Compound; Case; Theory; Remark; Initial-state O 1s binding-energy shift (relative to its element's mean in the defect-free film) [eV]; Initial-state O 1s binding-energy shift (relative to the same atom without the defect) [eV]
melt-quenched amorphous InGaZnO4 (quench rate 270 K/ps); "O atom (neighbours Ga at 1.88 Å (which has 3 O), Zn at 2.07 Å (4 O), In at 2.34 Å (6 O), In at 2.39 Å (5 O); 2.88 Å from the defect) at an O vacancy holding one H (charge +1; as H on metal; the missing O was bonded to 1 In and 2 Ga; nearest metals Ga at 1.8 Å, Ga at 2.0 Å, In at 2.5 Å, In at 3.2 Å and Zn at 3.2 Å)"; r2SCAN; "not checked against measurements; a learned potential made the glass; includes a lasting rearrangement of the glass; without the cell's charged background, about 0.2 eV higher per unit of positive charge; with the core hole its sign may differ"; 0.69; 1.39